{"formula": "HCHO/α-cristobalite SiO2(101), single-silanol density 4.9 nm⁻²", "case": "coverage 0.61 per nm², intact", "xc": "ωB97M-V//r2SCAN+rVV10", "remark": "the same calculation in r2SCAN+rVV10 missed its lab check; at best metastable, as a reacted form is lower in r2SCAN+rVV10", "E_ad (negative values indicate attraction to the surface) [eV]": -0.54}
{"formula": "MeSO3H adsorbed on hydroxylated α-Al2O3(0001), with 15.3 bridging OH per nm²", "case": "coverage 0.73 per nm², intact", "xc": "HSE06-D3//r2SCAN+rVV10", "remark": "not checked against measurements; at best metastable, as a reacted form is lower in r2SCAN+rVV10", "E_ad (negative values indicate attraction to the surface) [eV]": -0.72}
{"formula": "Al(CH3CH(CH2)CH3)2(Me-amd) adsorbed on Al-terminated RuAl(100)", "case": "Me-amd: N,N'-dimethylacetamidinate", "xc": "r2SCAN+rVV10//rev-vdW-DF2", "remark": "the same calculation in rev-vdW-DF2 missed its lab check", "adsorption energy, with more negative values meaning stronger binding [eV]": -1.94, "formation energy taking Al(s), CH4(g), NH3(g) and H2(g) as the reference states [eV]": 7.71}
{"formula": "hexafluorobutadiene adsorbed on Ge(100)-(2×1), with one H on each dimer atom", "case": "coverage 0.78 per nm², intact", "xc": "ωB97M-V//r2SCAN+rVV10", "remark": "not checked against measurements; at best metastable, as a reacted form is lower in r2SCAN+rVV10", "E_ad (negative values indicate attraction to the surface) [eV]": -0.39}